DFT results

We ran r²SCAN on a (20-23)-oriented Mn₃SiB surface (P-6m2, no. 187) and found that its γ_surf is 1.74 J/m2. When a (111)-oriented BeV₂O₆ surface (P2, no. 3) is calculated with r²SCAN (remark: may be polar), the γ_surf is 0.95 J/m2. We ran r2SCAN+U on a (312)-oriented La₆Cr₆O₁₇ surface (C2, no. 5) and found that its γ_surf is 1.40 J/m2. We ran r²SCAN on the (121) surface of Mn4Ni (I4/m) and found that its γ_surf is 1.56 J/m2. When a (112)-oriented Ni₅AlP surface (P4/mmm, no. 123) (no spin) is calculated with r²SCAN, the γ_surf is 2.05 J/m2. When a (001)-oriented Ba₄Mn₆BiSbAs₆ surface (P4mm, no. 99) is calculated with r²SCAN, the γ_surf is 0.72 J/m2. When a (110)-oriented Cs₃₅Au₃₆ surface (Pmm2, no. 25) is calculated with r²SCAN, the γ_surf is 0.18 J/m2. We ran r2SCAN+rVV10 on the (010) surface of Cs4K4CrO5(N3)3F (P1) (no spin) (remark: perhaps lowered by a distortion) and found that its γ_surf is 0.30 J/m2.